Computed values

When a SnS2 bilayer with antiparallel layers shifting laterally from AbC AcB to AbC BaC stacking order (site letters run upward through the stack, cations lowercase and anions uppercase) is calculated with optB86b-vdW (remark: not checked against measurements; this method probably binds layers somewhat too strongly), the interlayer adhesion energy is 19.86 meV/Å^2, the sliding energy barrier is 18.84 meV per unit cell and the activation energy per unit area for layer sliding is 1.616 meV/Å^2.

We ran rev-vdW-DF2 on monolayer MoS2 on a polar monolayer of CuInP2Se6 (2×2 on 1×1 cells, the polar layer strained to fit, the polar layer's dipole towards MoS2, which lies on its side with the Cu) (remark: not checked against measurements; sensitive to the choice of valence shells) and found that its interlayer adhesion energy is 19.29 meV/Å^2 and its vertical separation between the closest atomic planes of neighboring layers is 3.280 Å.

When a bilayer of GaSe-type GaInS2 (S-Ga-In-S from the bottom) sliding from AbbA BaaB to AbbA CbbC stacking (sites lettered from the bottom, anions in capitals) is calculated with optB86b-vdW (remark: not checked against measurements; this method probably binds layers somewhat too strongly), the interlayer binding energy (in AbbA CbbC stacking) is 19.03 meV/Å², the interlayer sliding barrier from the AbbA CbbC stacking is 15.90 meV per unit cell, the sliding barrier per area (out of AbbA CbbC stacking) is 1.324 meV/Å² and the interlayer sliding barrier for sliding away from AbbA BaaB stacking is 14.70 meV per unit cell.

When AbA/CaC/AcA/CaC-stacked 4-layer WSe2 (site letters run upward through the stack, cations lowercase and anions uppercase) is calculated with rev-vdW-DF2 (remark: not checked against measurements; sensitive to the choice of valence shells), the interlayer binding energy Eb per interface is 22.86 meV/Å^2.

We ran r2SCAN+rVV10 on the SnS2/In2Te3 heterobilayer with polar α-In2Se3-type In2Te3 (commensurate 2×2/√3×√3 heterobilayer, twist angle 30°, strain applied to the polar layer, whose dipole points away from SnS2 on its 6-fold coordinated face) (remark: not checked against measurements) and found that its interlayer adhesion energy is 12.40 meV/Å^2, its vertical separation between the closest atomic planes of neighboring layers is 3.550 Å, its electrostatic potential jump across the slab, top minus bottom vacuum is -1.048 V and its interlayer electron transfer (polar layer → SnS2) is 1.23 ×10¹² cm⁻².

When GaSe-type InS in a parallel bilayer, interlayer slip from the AbbA BccB to the AbbA CaaC stacking (site letters run upward through the stack, cations lowercase and anions uppercase) is calculated with rev-vdW-DF2 (remark: not checked against measurements; this method probably binds layers somewhat too strongly), the interlayer adhesion energy is 15.90 meV/Å^2, the sliding energy barrier is 19.79 meV per unit cell and the activation energy per unit area for layer sliding is 1.518 meV/Å^2.

We ran optB86b-vdW on the GaSe/Al2Se3 heterobilayer with polar α-In2Se3-type Al2Se3 (1×1-on-1×1 interface, polar layer strained to the common lattice, its dipole oriented away from the GaSe adjoining its hexacoordinate side) (remark: not checked against measurements; sensitive to the choice of valence shells) and found that its interlayer adhesion energy is 19.51 meV/Å^2 and its vertical separation between the closest atomic planes of neighboring layers is 3.180 Å.

We ran optB86b-vdW on monolayer PtSe2 on a polar monolayer of α-In2Se3-type Ga2Se3 (1×1 on 1×1 cells, the polar layer strained to fit, the polar layer's dipole away from PtSe2, which lies on its sixfold side) (remark: not checked against measurements; sensitive to the choice of valence shells) and found that its interlayer adhesion energy is 22.76 meV/Å^2 and its vertical separation between the closest atomic planes of neighboring layers is 2.900 Å.

We ran rev-vdW-DF2 on a bilayer of α-In2Se3-type Al2Se3 (fourfold side up) on α-In2Se3-type Al2Se3 (fourfold side down) sliding from AbBcA BaCcB to AbBcA CbAaC stacking (site letters run upward through the stack, cations lowercase and anions uppercase) (remark: not checked against measurements; sensitive to the choice of valence shells) and found that its interlayer adhesion energy is 17.26 meV/Å^2 and its interlayer shear strength is 290 MPa.

When an R-type BN bilayer whose stacking order changes from Ab Bc to Ab Ca as one layer slides over the other (biaxial strain of -4%, stacking sequence read from the bottom up, capital letters denote anions) is calculated with optB86b-vdW (remark: not checked against measurements; this method probably binds layers somewhat too strongly), the interlayer adhesion energy is 25.15 meV/Å^2, the sliding energy barrier is 3.69 meV per unit cell and the activation energy per unit area for layer sliding is 0.734 meV/Å^2.